1. Ru(cymene)(tmm) adsorbed on Ru(0001) precovered with 1.9 tmm per nm², 1.59 nm² cell, cymene: p-cymene, tmm: trimethylenemethane: optB88-vdW//rev-vdW-DF2 (remark: the same calculation in rev-vdW-DF2 missed its lab check on clean surfaces) ΔE<sub>ads</sub> (negative for stable adsorption) -1.29 eV
2. SiCl<sub>4</sub>(ads) on CoSi<sub>2</sub>(111) (Si-term., 6.3 CH<sub>2</sub>CHCH<sub>2</sub>/nm² preadsorbed), 1.12 nm² cell: rev-vdW-DF2 (remark: this method missed its lab check on clean surfaces; the surface itself rearranges; the search may have missed a lower arrangement of the layer) ΔE<sub>ads</sub> (negative for stable adsorption) -0.43 eV, adsorption energy penalty vs. the clean surface (positive = weaker binding) -0.03 eV
3. InMe3 adsorbed on GaN(10-10), with one OH on each top Ga and one H on each top N, coverage 1.01 per nm², intact: ωB97M-V//r²SCAN+rVV10 (remark: not checked against measurements; at best metastable, as a reacted form is lower in r2SCAN+rVV10) binding energy to the surface (negative if bound) -1.04 eV
4. MoOCl4 adsorbed on Si-terminated Mo3Si(110) precovered with 14.8 O per nm², 1.35 nm² cell: r²SCAN+rVV10//rev-vdW-DF2 (remark: the same calculation in rev-vdW-DF2 missed its lab check on clean surfaces; the surface itself rearranges; an adsorbed state may be short-lived; only a state on top of the layer, and a chemisorbed one may have been missed; it may split as it lands; the layer has a lower arrangement that the search missed) ΔE<sub>ads</sub> (negative for stable adsorption) -0.61 eV
5. Al(C<sub>2</sub>H<sub>5</sub>)<sub>3</sub> adsorbed on Al-terminated RuAl(100) with 2.5 EtCp groups per nm² adsorbed beforehand, 1.61 nm² cell: RPBE//rev-vdW-DF2 (remark: the same calculation in rev-vdW-DF2 missed its lab check on clean surfaces) ΔE<sub>ads</sub> (negative for stable adsorption) 0.53 eV
6. HfCp(NMe2)3 adsorbed on aminated monoclinic HfO2(001), with 3.8 bridging NH2 and 3.8 bridging OH per nm², coverage 0.95 per nm², intact: HSE06-D3//r²SCAN+rVV10 (remark: not checked against measurements; the surface is metastable, as it has a lower form) binding energy to the surface (negative if bound) -1.29 eV
7. RhCl3 adsorbed on Rh(100): optB88-vdW//rev-vdW-DF2 (remark: the same calculation in rev-vdW-DF2 missed its lab check; a pose with a barely broken bond is lower; some starts fell apart, so it may be short-lived) ΔE<sub>ads</sub> (negative for stable adsorption) -5.13 eV, formation energy (reference species: Rh(s), HCl(g), H<sub>2</sub>(g)) -2.68 eV
8. HCN adsorbed on Ir(111) precovered with 3.9 N per nm², 1.03 nm² cell: r²SCAN+rVV10//rev-vdW-DF2 (remark: the same calculation in rev-vdW-DF2 missed its lab check on clean surfaces) ΔE<sub>ads</sub> (negative for stable adsorption) -1.22 eV, adsorption energy penalty vs. the clean surface (positive = weaker binding) 0.44 eV